At the DFT-HSE06 level, In_Sn in AgSn₂Bi [P2₁/m] (sublattice concentration 1/12) shows a substitution energy of -0.1 eV.
At the AM05 level, S substituting for O (site 4 of 4) in Ba2ZnSi2O7 [C2/c] (1 in 14) (remark: doubtful: it includes the strain energy of another functional's geometry) shows a substitution energy of 3.3 eV.
At the PET-OMat-S (machine-learned potential) level, Ga substituting for B in Sc2Ni6B [Fm-3m] (1 in 4) shows a substitution energy of 1.4 eV.
At the r2SCAN+SOC level, Bi substituting for P in Ru2As3P [Pm] (1 in 4) (remark: doubtful: it includes the strain energy of another functional's geometry) shows a substitution energy of 1.9 eV.
At the PET-MAD-S 1.6 (machine-learned potential) level, Ag_Zn in stannite-type copper zinc tin sulphide (sublattice concentration 1/4) shows a substitution energy of 1.6 eV.
At the DFT-PBEsol level, Co_Pt in YbPt₃ [Pm3̄m] (sublattice concentration 1/24) (remark: doubtful: the reference from which the result counts may be unsound) shows a substitution energy of 0.9 eV.
At the r2SCAN+D3(BJ)-ATM level, Sc_Ba in Ruddlesden-Popper Ba₂ZrO₄ (sublattice concentration 1/10) shows a substitution energy of 1.9 eV.
At the SCAN level, Sn substituting for Al in W6IrAl [Pm-3] (1 in 4) (remark: doubtful: it includes the strain energy of another functional's geometry) shows a substitution energy of 1.8 eV.
At the r2SCAN+SOC level, Cd_Ag in Ag₂SnSSe₂ [Cm] (sublattice concentration 1/12) (remark: doubtful: it includes the strain energy of another functional's geometry) shows a substitution energy of -0.5 eV.
According to DFT-PBEsol, Se_P (6-fold site) in KZn₄P₃ [R3̄m] (sublattice concentration 1/12) has a substitution energy of -0.1 eV.
According to DFT-r2SCAN, In_Ru in CsCl-type ruthenium monosilicide [Pm3̄m] (sublattice concentration 1/16) (remark: doubtful: two programs disagree under PBEsol) has a substitution energy of 5.5 eV.
At the PET-OMat-S (machine-learned potential) level, Pt_Ag in PdAg₃ [P6₃/mmc] (sublattice concentration 1/18) shows a substitution energy of 0.2 eV.
According to DFT-r2SCAN, Li_Cu in NbRh₂Cu [P4/mmm] (sublattice concentration 1/8) has a substitution energy of 0.1 eV.
At the DFT (LDA) level, Ge_Sn in Hf₅SnSb₂ [C2/c] (sublattice concentration 1/4) (remark: doubtful: it includes the strain energy of another functional's geometry) shows a substitution energy of -0.9 eV.
According to DFT-r2SCAN, Pb_In (site 2 of 3) in β-indium sulphide (sublattice concentration 1/16) has a substitution energy of 1.5 eV.
According to PET-MAD-S 1.6 (machine-learned potential), Ca_Zr (6-fold site) in Zr₃AlC₂ MAX phase (sublattice concentration 1/18) has a substitution energy of 3.3 eV.